Computed values

## bare amorphous Al2O3, tricarbonyl(trimethylenemethane)ruthenium adsorbed on a full inhibitor layer of (dimethylamino)trimethylsilane (bound by SiMe3(NMe2) → SiC4H12N* + CH3*; 0.9 per nm²), 1.11 nm² cell
transition-state theory on optB88-vdW//r2SCAN+rVV10 results
remark: not checked against measurements; one patch of a glass that a learned potential made; with estimated vibrations
molecular desorption activation energy from the local Arrhenius slope at 250 °C: 0.98 eV
log10 of the molecular desorption rate constant in s⁻¹ at 150 °C: 5.8
log10 of the molecular desorption rate constant in s⁻¹ at 250 °C: 8.1
log10 of the molecular desorption rate constant in s⁻¹ at 350 °C: 9.6

## a-SiO2 with a surface OH coverage of 4.1 per nm², Co(CO)3(NO) adsorbed on a full inhibitor layer of (dimethylamino)trimethylsilane (bound by SiMe3(NMe2) + H* → SiC3H9* + C2H7N; 2.8 per nm²), less one molecule per cell,, in-plane cell area 1.45 nm²
transition-state theory on ωB97M-V//r2SCAN+rVV10 results
remark: not checked against measurements; its electronic state is in doubt; one patch of a glass that a learned potential made; the slab has a lower form; with estimated vibrations
molecular desorption activation energy from the local Arrhenius slope at 250 °C: 0.51 eV
log10 of the molecular desorption rate constant in s⁻¹ at 150 °C: 10.7
log10 of the molecular desorption rate constant in s⁻¹ at 250 °C: 11.9
log10 of the molecular desorption rate constant in s⁻¹ at 350 °C: 12.6

## TiN(111), with a full layer of F in the places of the next N, MoO2Cl2 adsorbed, 0.93 nm² cell
transition-state theory on r2SCAN+rVV10 results
remark: not checked against measurements; includes a rearrangement of the surface
molecular desorption activation energy from the local Arrhenius slope at 250 °C: 0.65 eV
log10 of the desorption prefactor of the molecularly adsorbed species in s⁻¹ at 250 °C: 17.6
log10 of the molecular desorption rate constant in s⁻¹ at 150 °C: 9.9
log10 of the molecular desorption rate constant in s⁻¹ at 250 °C: 11.4
log10 of the molecular desorption rate constant in s⁻¹ at 350 °C: 12.4
log10 of the molecular desorption rate constant in s⁻¹ at 450 °C: 13.1

## bare W(110), tetrakis(dimethylamido)hafnium adsorbed on a full inhibitor layer of pinacolborane (bound by HBpin → BC6H12O2* + ½ H2; 2.7 per nm²), 1.48 nm² cell
transition-state theory on optB88-vdW//r2SCAN+rVV10 results
remark: not checked against measurements; with estimated vibrations
molecular desorption activation energy from the local Arrhenius slope at 250 °C: 0.86 eV
log10 of the molecular desorption rate constant in s⁻¹ at 150 °C: 8.8
log10 of the molecular desorption rate constant in s⁻¹ at 250 °C: 10.8
log10 of the molecular desorption rate constant in s⁻¹ at 350 °C: 12.1